DFT results

Task: estimate the RPBE on rescaled r2SCAN geometries result for Cl trapped at a vacancy of Rh in RhSi (space group Pnma) (remark: not checked against measurements).
Answer: log10 of the vacancies per host atom needed to trap half of the Cl (100 °C) -48.9, log10 of the vacancies per host atom needed to trap half of the Cl (400 °C) -27.1 and log10 of the vacancies per host atom needed to trap half of the Cl (800 °C) -17.0

Q: What does DFT (r2SCAN) give for an O atom (bonded to 2 In and 1 Ga; 3.73 Å from the defect) at an O vacancy with one H 3.2 Å away (charge -1; as H on metal; the missing O was bonded to 3 In and 1 Ga; the metals nearest to the vacant site are Ga at 1.7 Å, In at 1.8 Å, In at 2.5 Å, Ga at 3.6 Å and Ga at 3.7 Å) in amorphous ternary oxide containing indium and gallium in a mole ratio of 1 to 1 (remark: such values missed their lab check; a learned potential made the glass; metals trap two of the electrons, and in HSE06 such forms are almost never as stable as charge +1)?
A: The quadrupole coupling C_Q of ¹⁷O is 3.78 MHz and the field-gradient asymmetry η is 0.34.

Task: estimate the HISS result for the magnesium-vacancy pair (Mg<sub>Si</sub>–V<sub>Si</sub>) in 4H-SiC (first defect on the hexagonal (h) and second on the cubic (k) Si site, net magnetic moment 2 μB when the charge is -2 and 3 μB when it is -3) (remark: the same atoms are lower as another defect; the spin is unsure; may be a broken-symmetry spin state; the pair isn't bound at some charges; such values missed their lab check).
Answer: emission width at 0 K (electron capture at charge -2) 0.33 eV and emission width at 0 K (hole capture at charge -3) 0.36 eV

Task: estimate the harmonic transition-state theory on r2SCAN+rVV10//rev-vdW-DF2 result for Cl atom transfer from adsorbed AlH(CH<sub>3</sub>)Cl to the Al-terminated NiAl(100) surface, leaving AlH(CH<sub>3</sub>)* (remark: the same calculation in rev-vdW-DF2 missed its lab check on barriers).
Answer: log10 of the forward rate constant in s⁻¹ (200 °C) 10.8, log10 of the forward rate constant in s⁻¹ (300 °C) 11.3, log10 of the forward rate constant in s⁻¹ (400 °C) 11.6, log10 of the backward rate constant in s⁻¹ (300 °C, per site at unit coverages) 8.1 and log10 of the reaction probability per collision from the gas (300 °C) 0.0

Q: What does PBEsol ΔSCF on r2SCAN+rVV10 geometries give for an N atom (bonded to 3 Si of the surface) of reacted NF3 (split into N (on Si) and 3 × F (on Si)) on Si(100)-(2×1) slab with one NH<sub>2</sub> at the same end of every dimer in a row and one H at the opposite end (coverage = 0.85/nm2) (remark: other products may be lower)?
A: The core-level N 1s binding energy (from the vacuum level of the adsorbate-free surface, calibrated to one measured line) is 401.41 eV.

Task: estimate the r2SCAN ΔSCF on HSE06 geometries result for an O atom (bonded to 3 Al at 1.74 to 1.99 Å; 2.0 Å from the defect's centre; 4.1 Å into the amorphous Al2O3 from the interface) at an O vacancy (charge +2; 2.6 Å into the amorphous Al2O3 from the interface) in a stack of amorphous Al2O3 on β-Ga2O3(-201) (remark: atoms' shifts narrowly missed their lab check; one small model of the interface; the glass has partly ordered; includes a wider rearrangement of the stack; includes this model's interface dipole).
Answer: core-level O 1s binding-energy shift (relative to the mean line inside the β-Ga2O3 without the defect) 0.82 eV

Task: estimate the rev-vdW-DF2 result for Ag_4 on ML 1T-SnS<sub>2</sub> (putative global minimum, unreacted with the surface) (remark: the same calculation in r2SCAN+rVV10 missed its lab check).
Answer: binding energy per atom against isolated adatoms (positive if bound) 0.19 eV, energy to detach one atom as an isolated adatom 0.40 eV, energy per atom relative to the bulk metal 0.87 eV, binding energy per atom against free atoms (positive if bound) 1.89 eV and energy to split into adsorbed clusters of 2 and 2 atoms 1.46 eV

Q: What does hybrid DFT (HSE06) give for a Si dangling bond (backed by two N and one O) with added S near the interface of Si4O5N2 on Si(001) (1.9 Å into the amorphous Si4O5N2 from interface 1) (remark: one site in one model; the site was built around H, so may be tight; a lower structure may be missing; not checked against measurements)?
A: The binding energy (positive if bound) relative to a free S atom (charge 0 before and after) is 3.40 eV, the binding energy (positive if bound) relative to a free S atom (charge -1 before and after) is 4.54 eV, the binding energy (positive if bound) relative to a free S atom (Fermi level at the VBM of Si) is 2.27 eV, the binding energy (positive if bound) relative to a free S atom (Fermi level at mid-gap of Si) is 2.94 eV and the binding energy (positive if bound) relative to a free S atom (Fermi level at the CBM of Si) is 4.06 eV.

Task: estimate the r2SCAN+rVV10 result for polar orthorhombic (Pca21) Hf<sub>0.5</sub>Zr<sub>0.5</sub>O<sub>2</sub> with Ga on 6.25% of the cation sites and P on 6.25% of the cation sites (σ = 0, Hf<sub>14</sub>Zr<sub>14</sub>Ga<sub>2</sub>P<sub>2</sub>O<sub>64</sub> SQS (one configuration), monodomain, direction 1 = longest axis, direction 3 = +P defined from the fluorite structure).
Answer: clamped-ion elastic constant C33 426 GPa

Task: estimate the LAK on r2SCAN geometries result for an H on metal at an O vacancy holding one H (charge +1) in amorphous In-Ga oxide (In:Ga = 1:5) (remark: such values missed their lab check, which had only other elements; a learned potential made the glass; some sites aren't minima in HSE06; some sites include a lasting rearrangement of the glass).
Answer: size of the quadrupole coupling C_Q of ²H (mean over the 6 sites where it's bonded to 1 In and 1 Ga) 0.074 MHz

Task: estimate the r2SCAN+rVV10 result for polar orthorhombic (Pca21) ZrO2 with uncompensated vacancies on 1.56% of the O sites ((001) film at +2% biaxial strain, Zr32O63 cell, uniform polarization reversal with oxygen crossing the cation planes, through Pbcm) (remark: not checked against measurements).
Answer: switching barrier 122.1 meV per formula unit, energy of the reversed state relative to the start, with the dopants left in place 0.0 meV per formula unit and spontaneous polarization (half the charge switched along c) 68.4 μC/cm²

Task: estimate the DFT (PBEsol) result for the solute Sn on the (111) surface of Rh (space group Fm-3m) (unreconstructed, with the B step (close-packed, with a triangular microfacet), on the vicinal (332) surface with terraces 12.3 Å wide, one Sn per 8.0 Å of step, with Sn attached to the step as an adatom) (remark: converged only to about 0.04 eV).
Answer: change in the work function from the clean surface's 0.00 eV

Q: What does r2SCAN+rVV10 give for the reaction S-S + CH3OH → S-OCH3 + H-S of one molecule with one S-S bond in amorphous GeS<sub>2</sub> network (at one 2.06 Å bond picked for a low transition state, with the attacked S bonded to 1 S and 1 Ge, and the leaving S to 1 S and 1 Ge at an angle of 100° to the bond, in the product) (remark: a learned potential made the glass; other bonds change too)?
A: The Bader charge of the attacked S is 0.20 e, the Bader charge of the leaving S is -0.28 e, the Bader charge of the molecule's O is -1.08 e and the Bader charge of the transferred H is -0.01 e.

Task: estimate the r2SCAN on r2SCAN+rVV10 geometries result for the reaction Si-O + NH3 → Si-NH2 + H-O of one molecule with one Si-O bond in SiO<sub>2</sub> (amorphous, densified) (attack at the Si of one SiO4 unit, 1.62 Å bond taken as typical, leaving O shared by 2 Si with a bridging angle of 137°) (remark: not checked against measurements; the glass is a bond-switching model; other bonds change too).
Answer: energy of the molecule beside the bond before it reacts (relative to the free gas and the empty glass) 0.24 eV

Q: What does DFT (r2SCAN) give for Mo at the Cu(111)/TiN(111) coincidence interface with Ti-terminated TiN (solute on the most open Cu site, one per 0.66 nm², 4:3 cell match, 30° rotation, TiN strain -2.4% and -2.4%) (remark: not checked against measurements; an idealized interface, with no sites tried inside the TiN)?
A: The segregation energy from a substitutional site in bulk Cu (negative if bound) is -1.00 eV.

Q: What does PBEsol on r2SCAN geometries give for one impact of a neutral 50 eV Ar atom on single layer of WSe<sub>2</sub> (incidence angle 0° from the normal, aiming point displaced 0.1 Å from the centre of the widest gap between the outermost atoms, closest approach of the incident line 1.81 Å to one topmost Se and 1.94 Å to another, substrate temperature 0 K, at the moment of largest force on the projectile) (remark: not checked against measurements; one trajectory, not a mean)?
A: The potential energy (relative to the slab at rest and the projectile far away) is 13.78 eV.

Task: estimate the HSE06 on r2SCAN+rVV10 geometries result for polar orthorhombic (Pca21) ZrO2 with Se on 3.12% of the anion sites (stress-free, Zr32O62Se2 cell, lowest unconstrained path found for polarization reversal in 32 formula units) (remark: not checked against measurements).
Answer: switching barrier 24.9 meV per formula unit

Task: estimate the DD-PBE0 on HSE06 geometries result for the tantalum-yttrium pair (Ta<sub>Zr</sub>–Y<sub>Zr</sub>) in m-ZrO<sub>2</sub> (charge +1, spin 1/2, about C1 symmetry, nucleus: Zr with 7 O at 2.03 to 2.34 Å, 2.17 Å from the atom with the most spin) (remark: the isotropic part lacks core polarization).
Answer: axial ⁹¹Zr hyperfine coupling b (A∥ = a + 2b) 0.57 MHz

Q: What does r2SCAN ΔSCF on HSE06 geometries give for an O atom (bonded to 4 In at 2.08 to 2.31 Å; 2.1 Å from the defect's centre; 3.2 Å into the amorphous In2O3 from the interface) at an O vacancy (charge +2; 1.3 Å into the amorphous In2O3 from the interface) in a stack of amorphous HfO<sub>2</sub>/amorphous In<sub>2</sub>O<sub>3</sub> heterostructure (remark: atoms' shifts narrowly missed their lab check; one small model of the interface; includes a wider rearrangement of the stack)?
A: The core-level O 1s binding-energy shift (relative to the same atom without the defect) is 1.04 eV.

Q: What does DD-PBE0 on HSE06 geometries give for Cd on Ga's site next to S on N's site in wurtzite GaN (space group P63mc) (charge +1, spin 1/2, about C1 symmetry, nucleus: N with 3 Ga at 1.90 to 1.92 Å and 1 Cd at 2.10 Å, 3.63 Å from the atom with the most spin)?
A: The isotropic ¹⁴N hyperfine coupling a is 2.06 MHz, the axial ¹⁴N hyperfine coupling b (A∥ = a + 2b) is 4.24 MHz, the quadrupole coupling eQVzz/h of ¹⁴N is -0.95 MHz and the net spin on the atom (in its Voronoi cell) is 0.079 electrons.

Task: estimate the r2SCAN molecular dynamics result for the recoil ejection of Hf from the surface of fluorinated m-HfO<sub>2</sub> (001) bearing 7.6 bridge-bonded F per nm² (kick 25° from the outward normal at a random open azimuth to the Hf atom, which has 4 Hf-O and 2 Hf-F bonds to the surface and lies 1.13 Å below the highest atom, 1.06 nm² cell at 0 K, one trajectory after a recoil of 30.67 eV, the departing fragment being the kicked atoms with any ligands that hung on them, less any that have broken away) (remark: may be off, as the trajectory didn't conserve energy well).
Answer: kinetic energy of the departing fragment along the normal (at 10.81 fs) 23.27 eV, kinetic energy of the departing fragment along the normal (at 20.74 fs) 21.15 eV, kinetic energy of the departing fragment along the normal (at 31.24 fs) 18.31 eV, kinetic energy of the departing fragment along the normal (at 42.74 fs) 14.49 eV, kinetic energy of the departing fragment along the normal (at 57.71 fs) 10.55 eV and kinetic energy of the departing fragment along the normal (at 72.68 fs) 6.80 eV

Q: What does DFT (PBEsol) give for Lu-doped polar orthorhombic Hf<sub>0.5</sub>Zr<sub>0.5</sub>O<sub>2</sub> (Pca2₁) with Lu on 6.25% of cation sites and charge-compensating vacancies on 1.56% of O sites (epitaxial constraint: polar phase (111), biaxial strain -2%, orientation of lowest energy for this phase, 1 SQS, Hf<sub>15</sub>Zr<sub>15</sub>Lu<sub>2</sub>O<sub>63</sub>) (remark: not checked against measurements)?
A: The energy relative to the polar Pca21 film is -0.7 meV per formula unit.

Task: estimate the r2SCAN-D4//ωB97X-D3(BJ) result for the product complex of the gas-phase ligand exchange Pt(CH3)2(cod) + AlH(CH3)2 → PtH(CH3)(cod) + Al(CH3)3 (singlet; cod: 1,5-cyclooctadiene) (remark: not checked against measurements).
Answer: enthalpy at 298 K relative to the separated reactants -97.6 kJ/mol

Task: estimate the HSE06 on r2SCAN geometries result for a Zn atom (bonded to 4 O at 1.94 to 2.04 Å) (the higher in coupling of 2 such) in amorphous ternary oxide containing indium and zinc in a mole ratio of 1 to 5 (quenched, defect-free, sample ID 3) (remark: such values missed their lab check; a learned potential made the glass).
Answer: quadrupole coupling C_Q of ⁶⁷Zn 24.0 MHz